First-principles data

CsPdO6I (P312) was studied in MACE-MPA-0+D3(BJ) (machine-learned potential), where its E_form equals -0.89 eV/atom.